Simulation summary

Mg9Si5 (P6_3/m) / r2SCAN / square root of the per-axis mean-square displacement (MSD) of Mg at 0 K: 0.062 angstrom / square root of the per-axis mean-square displacement (MSD) of Si at 0 K: 0.055 angstrom